the reaction RhCl2* → RhCl* + Cl* on Rh(211) precovered with 3.7 P per nm², 1.07 nm² cell / harmonic transition-state theory on r²SCAN+rVV10//rev-vdW-DF2 (remark: the same calculation in rev-vdW-DF2 missed its lab check on clean surfaces' barriers; the slab's lower magnetic state isn't used) / log10 of the forward rate constant in s⁻¹ (200 °C) 12.3 / log10 of the forward rate constant in s⁻¹ (300 °C) 12.3 / log10 of the forward rate constant in s⁻¹ (400 °C) 12.3 / log10 of the backward rate constant in s⁻¹ (300 °C, per site at unit coverages) 8.5
reaction Ir(cod)(Cp)* → Ir(cyclo[CCH2CH2CHCHCH2CH2CH])(Cp)* + H* on Ir(211) precovered with 7.7 NH per nm², 1.82 nm² cell, cod: 1,5-cyclooctadiene / harmonic transition-state theory on r²SCAN+rVV10//rev-vdW-DF2 (remark: the same calculation in rev-vdW-DF2 missed its lab check on clean surfaces' barriers; an adsorbate's ring lies on the surface, and has nearly left its metal; may be too fast, as any rise to the separated fragments isn't counted) / log10 of the forward rate constant in s⁻¹ (200 °C) 2.0 / log10 of the forward rate constant in s⁻¹ (300 °C) 4.1 / log10 of the forward rate constant in s⁻¹ (400 °C) 5.7